First-principles data

We ran r2SCAN on W15Mo16Rh in F-43m and found that its ΔHf is 0.02 eV atom⁻¹.
We ran r2SCAN+rVV10 on TlIn2I3 in P2_1/m, #11 and found that its incompressibility is 19 GPa.